DFT results

1. lanthanum tin telluride La₂SnTe (space group R3̄m): r2SCAN+rVV10 DOS(E_F) (with SOC) 0.17 per eV per atom